Simulation summary

mBEEF gives tetragonal Fr5HBr4 (I4/m) a mean electron effective mass of 0.61 electron masses.
GAM gives Sc3MgGa2 (P4/mmm) a density of states within about 0.2 eV of the Fermi level of 0.637 states/eV per atom.
r2SCAN gives tetragonal BaPt2Ga2 (I4/mmm) (on the lattice of BaAu2Ga2) a mean distance to the nearest neighbour of 2.789 Å and a mean distance from the Pt site to its 5 nearest neighbours of 2.695 Å.
r2SCAN gives tetragonal TaNbSi2As2 (P4mm) a resistivity times mean free path, ρλ (along c) of 45.02 10⁻¹⁶ Ω m².
HSE06 predicts that monoclinic Ga2B2AsP3 (Pm) (on the lattice of Al2B2AsP3) has a calculated band gap of 0.9 eV.
vdW-DF-cx predicts that tetragonal Ta3Al2 (P4/mbm) (remark: doubtful: it includes the strain energy of another functional's geometry) has a formation energy of -0.2 eV per atom.
HSE06+D3(BJ) predicts that monoclinic NbCdI4 (C2/m) has a lowest optical phonon at the zone centre (negative if imaginary) of 49.90 cm⁻¹.
PBEsol gives cubic Ba6GeO8 (Fm-3m) a volume of 20 Å³ per atom.